Calculated properties

When a surface Ni atom (bonded to H and 9 Ni, and to N of the adsorbate; 0.2 Å above the adsorbate-free surface's top heavy atom) beside the adsorbed product of the step NH3 → NH2* + H* (NH3 dissociates at a bond to H) on clean Ni(111) (surface coverage 1.20 nm⁻²) is calculated with PBEsol ΔSCF on r²SCAN+rVV10 geometries (remark: its calibration, in a metal, may not carry over; the product may have lower forms; about the mean of a spin-split line), the Ni 2p3/2 BE (vs. EF, one-point calibration to experiment) is 852.24 eV.

We ran r²SCAN ΔSCF on r²SCAN+rVV10 geometries on a surface Ni atom (bonded to H and 5 Si, and to Si of the adsorbate; 0.2 Å above the adsorbate-free surface's top heavy atom) beside intact adsorbed SiH2(NEt2)2 on bare, unpassivated NiSi(010) (space group No. 62, Pnma setting, b shortest) (surface coverage 0.44 nm⁻²) (remark: its lab check passed, but had no case like this; the thin slab distorts; the surface is metastable, as it has a lower form; its calibration, in a metal, may not carry over) and found that its Ni 2p3/2 BE (vs. EF, one-point calibration to experiment) is 853.20 eV.